Calculated properties

r²SCAN gives the strontium tin telluride SrSn5Te6 in C2/m, monoclinic a directionally averaged hole effective mass (harmonic mean) of 0.103 mₑ. r2SCAN+SOC gives a Mg dopant on a Sc site (8-fold site) in intermetallic Sc4IrPt2Zn in R-3m, rhombohedral (substitution level 1/16) a density of states N(E) averaged over approximately E_F ± 0.4 eV of 0.442 states/eV per atom. PBEsol+DMFT predicts that Ti2Co7 in Fmmm has a largest persistent d-electron local moment in the paramagnet of 0.538 μB, a largest unscreened (instantaneous) d-shell local moment of 1.615 μB and an effective mass enhancement of 1.747. PET-OMat-S (machine-learned potential) predicts that a neutral Ge monovacancy in magnesium rhodium zinc germanide MgRh4Zn2Ge in P4/mmm, tetragonal (32-atom supercell, elemental reference states) has an energy of formation of 3.6 eV. HSE predicts that a neutral N interstitial in Ta4AlS8 in I-4m2 (26-atom cell) has a density of states N(E) averaged over approximately E_F ± 0.4 eV of 0.182 states/eV per atom. GGA-PBEsol predicts that intermetallic ZrFe4Al8 in I4/mmm, tetragonal has a density of states N(E) averaged over approximately E_F ± 0.4 eV of 0.550 states/eV per atom, a spin polarization P close to the Fermi level of -18.03 % and a maximum site-projected spin moment of 1.302 μB. BEEF-vdW predicts that the (100) facet of intermetallic Co2Pt2Ni3 in C2/m, monoclinic (4.0 Å thick layer) has a magnetic moment per atom of 1.0 μB/atom. HSE gives the (110) facet of intermetallic HfZrMoZn in P4mm, tetragonal (9.5 Å thick layer) a calculated band-gap energy of 0.0 eV. BEEF-vdW gives the (111) facet of titanium aluminum carbide Ti6Al2C in Fm-3m, cubic (4.7 Å thick layer) a WF of 4.4 eV. r2SCAN+rVV10 gives neutral antisite Sn on the Mn sublattice in intermetallic MnCo2Sn in P4/mmm, tetragonal (32-atom simulation cell) a density of states N(E) averaged over approximately E_F ± 0.4 eV of 0.551 states/eV per atom, a spin polarization P close to the Fermi level of -1.99 %, a net spin magnetization integrated over the cell of 38.28 μB and a maximum site-projected spin moment of 3.516 μB. HSE gives the magnesium scandium oxide MgSc3O in Pm-3m, cubic a density of states N(E) averaged over approximately E_F ± 0.4 eV of 0.457 states/eV per atom. rev-vdW-DF2 predicts that a Sb dopant on a Se site (site 6 of 7) in ordered TiPtS0.5Se3.5 in P3m1, trigonal (substitution level 1/21) (remark: doubtful: it includes the strain energy of another functional's geometry) has an energy of substitution of 1.6 eV.